formula & symmetry & case & functional & remark & defect formation energy [eV] \\
\hline
V2TiMoS8 & Pmm2 & neutral Mo-on-V antisite (site 1 of 2), 24-atom cell, from the pure elements & HSE06+D3(BJ) & doubtful: it includes the strain energy of another functional's geometry & 0.52 \\
SnCd4Se5 & No. 12 & Vac_Se[0] (site 3 of 3), 30 atoms per supercell, pure elements as reference & PET-OMat-S (machine-learned potential) & - & 1.72 \\
Co3RhSb12 & No. 148 & Rh_Co[0], 32 atoms per supercell, pure elements as reference & DFT-r2SCAN & - & -1.10 \\
tetragonal Br2K2ORb2 & I4/mmm, tetragonal & neutral antisite K on the Rb sublattice, 35-atom simulation cell, with respect to the elemental phases & DFT-HSE06 & doubtful: it includes the strain energy of another functional's geometry & 0.00 \\